180° wall between polar domains on the (31-40) plane of wurtzite AlN, an IDB* with a kink every 3½ cells, whose step moves those kinks, at -3% biaxial strain across the polar axis by r2SCAN (remark: not checked against measurements) => domain wall energy density 310.6 mJ/m², domain-wall migration barrier per unit area 200.8 mJ/m², ΔP (across the wall) 298.6 μC/cm²
the 180° domain wall on (010) in polar orthorhombic (Pca21) ZrO2, with the tetragonal pattern kept and the polar layers in register, strained across the polar axis by +1.5% along a and 0% along b by HSE06 on r²SCAN+rVV10 geometries (remark: not checked against measurements) => domain wall energy density 250.6 mJ/m², energy barrier for collective wall migration by one step (O remains in its cation tetrahedron) 21.7 mJ/m²